Simulation summary

The (110) face of GaNbOs<sub>2</sub> in Fm-3m was studied in DFT (r2SCAN), where its F adsorption energy (r2SCAN) equals -1.409 eV. The (001) face of ε1-Cu<sub>3</sub>Ge was studied in DFT (r2SCAN), where its F adsorption energy (r2SCAN) equals -0.20 eV. Within DFT (r2SCAN), AlTiZr in P6<sub>3</sub>/mmc is found to have a F adsorption energy (r2SCAN) of -2.866 eV. The (103) face of Ta<sub>2</sub>Ce<sub>3</sub>N<sub>6</sub> in I4/mmm was studied in DFT (r2SCAN), where its F adsorption energy (r2SCAN) equals -3.364 eV. The (100) surface of Ta4Fe4Si7 in I4/mmm was studied in DFT (r2SCAN), where its F adsorption energy (r2SCAN) equals -1.406 eV. Within DFT (r2SCAN), the (11-21) face of NbGe<sub>2</sub> in P6<sub>2</sub>22 is found to have a F adsorption energy (r2SCAN) of -1.794 eV. The (001) face of AlMn<sub>2</sub> in I4/mmm was studied in DFT (r2SCAN), where its F adsorption energy (r2SCAN) equals -1.928 eV. The (311) face of InNi<sub>2</sub>O<sub>4</sub> in Fd-3m was studied in DFT (r2SCAN), where its F adsorption energy (r2SCAN) equals -0.521 eV. Within DFT (r2SCAN), Cu<sub>13</sub>Ge<sub>2</sub> in C2/m (slab: large) is found to have a F adsorption energy (r2SCAN) of -0.435 eV. The (001) face of Al<sub>2</sub>UGe in P4/mmm was studied in DFT (r2SCAN), where its F adsorption energy (r2SCAN) equals -2.336 eV. Within DFT (r2SCAN), half-Heusler BiRhHf is found to have a F adsorption energy (r2SCAN) of -2.243 eV. Zr<sub>6</sub>N in P-31m was studied in DFT (r2SCAN) (remark: −3.27 eV and −3.11 eV on other faces), where its F adsorption energy (r2SCAN) equals -2.552 eV. The (10-10) face of Al<sub>6</sub>Ga<sub>2</sub>Co in P-62m was studied in DFT (r2SCAN), where its F adsorption energy (r2SCAN) equals -2.164 eV. Within DFT (r2SCAN), the (001) face of Ga<sub>2</sub>Cu<sub>4</sub>Sr in I4/mmm (slab: large) is found to have a F adsorption energy (r2SCAN) of -1.481 eV. Within DFT (r2SCAN), the (001) face of Ta<sub>2</sub>La<sub>3</sub>N<sub>6</sub> in I4/mmm is found to have a F adsorption energy (r2SCAN) of -2.52 eV. Within DFT (r2SCAN), the (100) surface of Zr8C7 in Fm-3m (slab: large) is found to have a F adsorption energy (r2SCAN) of -2.883 eV. Within DFT (r2SCAN), the (110) face of Re<sub>2</sub>NbTi in Fm-3m is found to have a F adsorption energy (r2SCAN) of -1.955 eV. Within DFT (r2SCAN), the (100) face of AgTi<sub>3</sub>N in Pm-3m is found to have a F adsorption energy (r2SCAN) of -2.637 eV. W<sub>5</sub>Ta in Cmmm was studied in DFT (r2SCAN), where its F adsorption energy (r2SCAN) equals -1.608 eV. Within DFT (r2SCAN), the (001) face of In<sub>6</sub>Ni<sub>4</sub>Ho in I-42m (slab: large) is found to have a F adsorption energy (r2SCAN) of -1.945 eV. Within DFT (r2SCAN), Nb5GaSn2 in I4/mcm (remark: −2.05 eV and −2.34 eV on other faces) is found to have a F adsorption energy (r2SCAN) of -2.459 eV. Cu<sub>17</sub>Sc<sub>2</sub> in P6<sub>3</sub>/mmc (slab: large) was studied in DFT (r2SCAN) (remark: −2.64 eV and −2.04 eV on other faces), where its F adsorption energy (r2SCAN) equals -1.93 eV. The (0001) face of Ni<sub>3</sub>Co<sub>3</sub>Fe in R3 (slab: large) was studied in DFT (r2SCAN), where its F adsorption energy (r2SCAN) equals -0.786 eV. Within DFT (r2SCAN), the (210) face of FeHfSi in Pnma (slab: large) is found to have a F adsorption energy (r2SCAN) of -1.79 eV. Within DFT (r2SCAN), the (111) surface of PtCu3 in Pm-3m is found to have a F adsorption energy (r2SCAN) of -0.375 eV. The (001) face of Ta<sub>4</sub>BaO<sub>6</sub> in P4/mmm was studied in DFT (r2SCAN), where its F adsorption energy (r2SCAN) equals -2.304 eV. Within DFT (r2SCAN), the (113) face of Cu<sub>8</sub>Ge<sub>3</sub> in C2/m is found to have a F adsorption energy (r2SCAN) of -0.291 eV. Within DFT (r2SCAN), the (001) face of α-MoSi<sub>2</sub> in I4/mmm (slab: large) is found to have a F adsorption energy (r2SCAN) of -1.705 eV. Within DFT (r2SCAN), the (0001) face of rhombohedral Al<sub>4</sub>C<sub>3</sub> (slab: large) is found to have a F adsorption energy (r2SCAN) of -0.688 eV. Within DFT (r2SCAN), the (001) face of Hf<sub>8</sub>N<sub>5</sub> in P-4m2 is found to have a F adsorption energy (r2SCAN) of -2.333 eV. Within DFT (r2SCAN), the (112) face of Al<sub>5</sub>CuW<sub>2</sub> in P4/mmm is found to have a F adsorption energy (r2SCAN) of -1.773 eV. The (0001) surface of Zr5Al2C3 in R-3m was studied in DFT (r2SCAN), where its F adsorption energy (r2SCAN) equals -3.369 eV.